Calculated properties

antifluorite Ir<sub>2</sub>P(110) covered by cubic TiRu(110) | r2SCAN+rVV10 | work of separation 4.80 J/m² | shortest distance across 2.44 Å | contact potential -0.683 eV
P63/mmc InGaO3(10-12) on R-3m RbSmO2(10-11) | r2SCAN+rVV10 with HSE06 band edges (remark: 4f levels left out) | valence offset (film less substrate) -1.25 eV | conduction offset (film less substrate) -2.83 eV
cubic ZnSe(110) covered by layered perovskite Ca<sub>3</sub>Ti<sub>2</sub>O<sub>7</sub>(100), coincidence cell 2 | r2SCAN+rVV10 | work of separation 0.715 J/m² | shortest distance across 2.02 Å | interface dipole -3.02 eV
orthorhombic K<sub>2</sub>Se<sub>3</sub>(100) covered by monoclinic As<sub>2</sub>Te<sub>3</sub>(001) | r2SCAN+rVV10 | work of separation 0.253 J/m² | shortest distance across 2.64 Å | interface dipole 0.216 eV
face-centered cubic Au(110) covered by pyrochlore Bi<sub>2</sub>Ru<sub>2</sub>O<sub>7</sub>(110) | r2SCAN+rVV10 | work of separation 1.21 J/m² | shortest distance across 2.22 Å | contact potential -1.12 eV
orthorhombic BaCu<sub>2</sub>S<sub>2</sub>(001) covered by α-Al(111), coincidence cell 2 | r2SCAN+rVV10 | shortest distance across 2.33 Å | interface dipole -0.815 eV
monolayer WSi2N4 on Cd(10-10) | r2SCAN+rVV10 with HSE06 band edges (remark: this method failed a lab check: a barrier's change between two contacts, against spectra) | electron barrier 0.958 eV | hole barrier 1.74 eV
Im-3m Na(100) on Cmce Ba2PdF6(100) | r2SCAN+rVV10 with HSE06 band edges (remark: this method failed a lab check: a barrier's change between two metals on one substrate) | electron barrier 1.26 eV | hole barrier 2.77 eV
GaAs/Al<sub>0.5</sub>Ga<sub>0.5</sub>As<sub>0.8125</sub>Sb<sub>0.1875</sub> heterojunction, pseudomorphic on GaAs(001) | HSE06 with spin–orbit coupling | electron barrier from the first layer into the second 0.283 eV | hole barrier from the first layer into the second -0.0288 eV | calculated first layer's gap 1.30 eV | calculated second layer's gap 1.56 eV
Mg<sub>x</sub>Zn<sub>1−x</sub>O (x = 0.375)/ZnO heterojunction, pseudomorphic on ZnO(10−10) | HSE06 with spin–orbit coupling | electron barrier from the first layer into the second -0.473 eV | calculated first layer's gap 3.31 eV | calculated second layer's gap 2.47 eV
F-43m GaAs(110) on Amm2 BaTiO3(010) | r2SCAN+rVV10 with HSE06 band edges | valence offset (film less substrate) 3.46 eV | conduction offset (film less substrate) 1.25 eV
monoclinic SrNb<sub>2</sub>O<sub>6</sub>(101) covered by B2 HoHg(110) | r2SCAN+rVV10 | shortest distance across 2.10 Å | interface dipole -0.394 eV
β-Al<sub>0.25</sub>In<sub>0.5</sub>Ga<sub>1.25</sub>O<sub>3</sub>/β-(Al<sub>x</sub>Ga<sub>1−x</sub>)<sub>2</sub>O<sub>3</sub> (x = 0.625) heterojunction, pseudomorphic on β-Ga<sub>2</sub>O<sub>3</sub>(010) | a dielectric-dependent hybrid with spin–orbit coupling (remark: this method failed a lab check: barrier for holes) | hole barrier from the first layer into the second 0.212 eV
cubic Si(110) covered by monoclinic ZrSe<sub>3</sub>(001), coincidence cell 2 | r2SCAN+rVV10 | work of separation 1.29 J/m² | shortest distance across 2.23 Å | interface dipole -0.155 eV
orthorhombic YCuS<sub>2</sub>(001) covered by cubic GaAs(111)B, coincidence cell 2 | r2SCAN+rVV10 | work of separation 0.565 J/m² | shortest distance across 2.28 Å | interface dipole 0.269 eV
InSe/In2Se3-down bilayer | r2SCAN+rVV10 with HSE06 band edges (remark: this method failed a lab check: barrier for holes) | hole barrier from the lower sheet into the upper 0.970 eV
monoclinic Bi<sub>2</sub>O<sub>3</sub>(010) grown on cubic BeSe(100) | r2SCAN+rVV10 with HSE06 band edges | valence offset (film less substrate) -1.06 eV | conduction offset (film less substrate) -1.33 eV
Pd2Si on CdS(000-1) | DFT-r2SCAN | interface energy 1.02 J/m²
Pd<sub>2</sub>Si contact to InGaP<sub>2</sub>(110) | r2SCAN with HSE06 band edges (remark: this method failed a lab check: a barrier's change between two contacts on one III–V crystal; this method failed a lab check: a barrier's change between two nitrides or other such compounds on Si or Ge) | electron barrier 0.971 eV | hole barrier 0.763 eV
cubic BAs(110) covered by cubic Cu<sub>3</sub>NbSe<sub>4</sub>(110) | r2SCAN+rVV10 | work of separation 0.791 J/m² | shortest distance across 2.10 Å | interface dipole -0.762 eV
orthorhombic YSi(001)/tetragonal BaTiO<sub>3</sub>(100) | r2SCAN+rVV10 with HSE06 band edges (remark: this method failed a lab check: a barrier's change between two metals on one substrate) | electron barrier 0.0603 eV | hole barrier 3.22 eV
Sb<sub>2</sub>Te<sub>2</sub>Se/MoTeS bilayer | r2SCAN+rVV10 with HSE06 band edges | electron barrier from the lower sheet into the upper 0.199 eV
α-Co<sub>2</sub>Si(100)/orthorhombic InGaN<sub>2</sub>(110) [wurtzite (10-10)] | r2SCAN+rVV10 with HSE06 band edges (remark: this method failed a lab check: a barrier's change between two metals on one substrate) | electron barrier -0.0450 eV | hole barrier 1.64 eV
tetragonal Fe<sub>2</sub>B(101)/cubic PbS(110) | r2SCAN+rVV10 with HSE06 band edges (remark: this method failed a lab check: a barrier's change between two metals on one substrate) | hole barrier 0.685 eV
InSe/PtSe<sub>2</sub> bilayer | r2SCAN+rVV10 with HSE06 band edges | electron barrier from the lower sheet into the upper 0.0510 eV
face-centered cubic Pt(111)/cubic BaSe(100) | r2SCAN+rVV10 with HSE06 band edges (remark: this method failed a lab check: a barrier's change between two metals on one substrate) | electron barrier 1.11 eV | hole barrier 1.56 eV
Nb3Te4 [P63/m] | r2SCAN+rVV10, for its lowest face | surface energy 0.66 J/m² | work function 4.21 eV
cubic MgS(100) covered by trigonal SrZn<sub>2</sub>P<sub>2</sub>(10-11) | r2SCAN+rVV10 | work of separation 0.410 J/m² | shortest distance across 2.91 Å | interface dipole -0.00901 eV
cubic RhSi(110)/cubic Si(110) | r2SCAN+rVV10 with HSE06 band edges (remark: this method failed a lab check: a barrier's change between two metals on one substrate) | electron barrier 0.690 eV | hole barrier 0.425 eV [observed: RhSi on Si: Schottky barrier for electrons 0.74 eV (n-type), Schottky barrier for holes 0.34 eV (p-type)]
L-Mg<sub>2</sub>NF(001) covered by cubic Si(100) | r2SCAN+rVV10 | work of separation 1.28 J/m² | shortest distance across 1.81 Å | interface dipole 2.14 eV
Sr<sub>2</sub>LaAu<sub>6</sub> [P6/mmm, hexagonal] | DFT-r2SCAN | volume 25.0 Å³ per atom
Fm-3m Pt(100) on R-3m NaHoS2(10-14) | r2SCAN+rVV10 (remark: this method failed a lab check: work of separation) | work of separation 1.87 J/m²